First-principles data

Crystal	Space group	Case	Method	Remark	Result
α-quartz SiO2	P3221	S on O's site next to interstitial H, net spin 1 μB at charge 0 and 0 μB at charge -1, in a metastable form at charge -1	r²SCAN	one charge is never the lowest (negative U); the carrier moves to other atoms on the way, and a lower barrier may exist; one vibration describes it poorly; such barriers missed their lab check, and real ones can be far lower	classical thermal barrier for hole capture from the 1D configuration-coordinate model, starting charge state -1 1.44 eV; Marcus activation energy for hole capture by the defect in charge state -1 0.24 eV
clean Ge(100)-p(2×2) with buckled dimers	-	Mg atom (in C5H5Mg; bonded to 5 C, and to 2 Ge of the surface) of the adsorbed product of the step MgCp2 → Mg(C5H5)* + C5H5*, adsorption density 0.78 nm⁻²	PBEsol ΔSCF on r2SCAN+rVV10 geometries	not checked against measurements; the product may have lower forms	core-level Mg 2p3/2 binding-energy shift relative to Mg bonded to 10 C in gaseous MgCp2 -1.69 eV
intermediate 2 of the aqueous Zr(OH)$_3$-OZr(OH)$_3$ + H$_3$PO$_4$ reaction (Zr-O bond breaking, cluster model of ZrO$_2$)	-	4 further explicit waters, etchant at 1 mol/L, a path on which the metal first binds the new group; at this point: with the bond whole and a new group other than water on the metal	B3LYP-D4/C-PCM	-	d(Zr–O) for the bond to the leaving group 2.379 angstrom
Si$_3$H$_8$* → SiH$_3$SiH$_2$SiH$_2$* + H* on tetragonal WSi$_2$(112), Si-terminated, 9.6 CO nm⁻² precoverage	-	lateral cell area: 1.24 nm²	harmonic transition-state theory on RPBE//rev-vdW-DF2	the layer has a lower arrangement that the search missed; the surface itself rearranges; counts from the reactant's rearranged layer; the top may be too high, as its layer is in a higher form than the reactant's; the search may have missed a lower arrangement of the layer; may include a further rebuilding of the surface; the layer is metastable; only an estimate, as no saddle converged	log10 γ (reaction probability per gas-phase collision with the surface, no blocking by the layer, 300 °C) -22.7
IrSi (iridium monosilicide)	Pnma, #62	vacancy-assisted Sn migration, Si-site species + V_Si pair, cell setting with b < a < c	r²SCAN	this method missed its lab check; an upper bound	diffusion activation energy at constant vacancy concentration 1.09 eV
Al	Fm-3m	randomly placed I atoms on Al sites, 2.9 per 100 lattice sites	PBEsol	many defects may have changed form on relaxing; a cell changed shape, which a film might not allow	RMS atomic displacement from lattice sites 0.26 angstrom; largest principal strain against the perfect crystal at equal volume, in any cell, uncertain by up to 2 points 3.6 %
vacuum-separated ZrO$_2$ (001) slab containing 6 cation planes and constructed from the non-centrosymmetric orthorhombic structure (space group Pca2_1)	-	polar c axis, 1×2 cell, 2 OH⁻ on the P+ face, 2 H⁺ on the P− face and 1 Ti_Zr per 53 Å², Ti in the P− surface cation layer	r2SCAN+rVV10	not checked against measurements	mean Δ bond vector, doped vs undoped, cation layer 1 from the positive end of the polarization 0.00 angstrom; mean Δ bond vector, doped vs undoped, cation layer 2 from the positive end of the polarization 0.00 angstrom; mean Δ bond vector, doped vs undoped, cation layer 3 from the positive end of the polarization 0.00 angstrom; mean Δ bond vector, doped vs undoped, cation layer 4 from the positive end of the polarization 0.01 angstrom; mean Δ bond vector, doped vs undoped, cation layer 5 from the positive end of the polarization 0.05 angstrom; mean Δ bond vector, doped vs undoped, cation layer 6 from the positive end of the polarization 0.12 angstrom
junction of face-centered cubic iridium (111) with TiSi(010) in the FeB structure	-	written bottom/top, 15:3 surface unit cells matched, mismatch strain up to 1.3%, each crystal twisted by 8° from the previous one (close-packed rows)	PBEsol + Landauer transport	the same calculation in r2SCAN missed its lab check on sharp joins of pure metals; an idealized interface	RA product 4.25 fΩ m²; mean electron reflection probability for incidence from the lower Ir 91.9 %; mean reflection probability, electrons incident from upper TiSi 40.4 %; Landauer–Büttiker conductance per unit area 0.1554 ×10¹⁵ S/m²
wurtzite aluminium nitride	P6$_3$mc, #186	pair made of a missing N atom and a B atom occupying an Al lattice site, N↑ − N↓ equivalent to 0 μB at q = +3 and 1 μB at q = +2	HSE06	such barriers missed their lab check, and real ones can be far lower	E$_b$ (Marcus), electron capture, q = +3 1.63 eV; classical thermal barrier for hole capture from the 1D configuration-coordinate model, starting charge state +2 0.00 eV; Marcus activation energy for hole capture by the defect in charge state +2 0.00 eV
RhAl (rhodium aluminide)	Pm-3m, #221	Mo atom occupying an Al lattice site	r²SCAN	-	Bader charge on Mo 0.70 e; atomic magnetic moment of molybdenum 1.49 μB; relaxation volume 6.0 Å3; shortest Mo-Rh interatomic distance 2.63 angstrom; shortest Mo-Al interatomic distance 2.96 angstrom
(2×2)-O_hcp/Ru(0001) at θ_O = 0.25	-	C atom (in a molecule with no bond to the surface; bonded to 3 H and Si; 1.5 Å above the adsorbate-free surface's top heavy atom) of intact adsorbed SiMe3(OMe), adsorption density 0.99 nm⁻²	RPBE ΔSCF on r2SCAN+rVV10 geometries	its lab check passed, but had no case like this	C 1s core-level binding energy relative to E$_F$ (calibrated against one experimental peak) 283.85 eV
monoclinic hafnium dioxide	-	pair made of a Si atom occupying a Hf lattice site and a Si atom occupying a Hf lattice site, total magnetic moment 0 μB for q = -2 and 1 μB for q = -3, metastable configuration at q = -2	DD-r2SCAN	one charge is never the lowest (negative U); the pair isn't bound at some charges	(2-/3-) CTL above the VBM 5.98 eV; (2-/3-) CTL below the CBM 0.60 eV